* AgPdSnS<sub>4</sub> (space group Imma): r2SCAN minimum palladium–sulfur bond distance d<sub>min</sub> 2.42 angstrom, minimum silver–sulfur bond distance d<sub>min</sub> 2.45 angstrom, minimum tin–sulfur bond distance d<sub>min</sub> 2.53 angstrom
* Ba2RuO2Se2 (space group C2/m): r2SCAN B<sub>0</sub> 55 GPa
* La<sub>2</sub>Ru<sub>3</sub>Ir (space group R-3m): r2SCAN width of the hyperbolic frequency range 0.00 eV, mean interband ε″ (800–2500 nm) 70
* KBaMnO4 (space group Pnma): r2SCAN+U total magnetic moment per atom 0.29 μ_B/atom
* Cu3TeS (space group P21/m): r2SCAN+rVV10 plasma frequency ω<sub>p</sub> 2.77 eV, rms electron group velocity at E<sub>F</sub> 3.09 ×10⁵ m/s, ρλ 21.5 ×10⁻¹⁶ Ω m², min. plasma freq. 1.84 eV, maximum plasma frequency 3.91 eV, best-axis ρλ 11.6 ×10⁻¹⁶ Ω m²
* ZrRhPtIn (space group F-43m): r2SCAN atomic volume 17.5 Å^3/atom
* C<sub>15</sub>H<sub>12</sub>Br<sub>2</sub>O<sub>3</sub> (space group P-1): r2SCAN+rVV10 energy offset between the first and second valence bands 0.07 eV
* Bi<sub>2</sub>AsSe (space group P2/c): r2SCAN+rVV10 average Bader charge of Bi 0.68 e, average Bader charge of As -0.62 e, average Bader charge of Se -0.75 e
* HfNbGeC (space group P-3m1): r2SCAN C11 294 GPa, C12 116 GPa, C13 132 GPa, C33 304 GPa, C44 146 GPa, C14 -1.1 GPa
* LaPdGa<sub>4</sub> (space group Cmcm): r2SCAN formation energy from the elements -0.65 eV/atom
* CH<sub>6</sub>BeCl<sub>3</sub>P (space group Pc): r2SCAN+rVV10 chlorine 3p band centre (filled states only, valence band top at zero) -1.09 eV
* Sc<sub>8</sub>Co<sub>2</sub>Ru (space group C2/m): r2SCAN plasma frequency ω<sub>p</sub> 2.02 eV, rms electron group velocity at E<sub>F</sub> 1.86 ×10⁵ m/s, ρλ 24.2 ×10⁻¹⁶ Ω m², min. plasma freq. 1.71 eV, maximum plasma frequency 2.17 eV, best-axis ρλ 20.8 ×10⁻¹⁶ Ω m²
* Tl<sub>3</sub>Mn<sub>2</sub>Br<sub>8</sub> (space group C2/m): r2SCAN+U+rVV10 minimum manganese–bromine bond distance d<sub>min</sub> 2.45 angstrom, minimum thallium–bromine bond distance d<sub>min</sub> 3.02 angstrom
* C<sub>20</sub>H<sub>12</sub>Cd<sub>3</sub>N<sub>14</sub>S<sub>6</sub> (space group P-1): r2SCAN+rVV10 B<sub>0</sub> 16 GPa
* Ni<sub>13</sub>Cu<sub>3</sub> (space group Amm2): r2SCAN DOS at E<sub>F</sub> 1.20 per eV per atom
* Li2CaNpSe4 (space group P2/m): r2SCAN b-axis hole mass m<sub>h</sub>,b 0.70 m₀, effective mass of holes in the [101] direction 4.7 m₀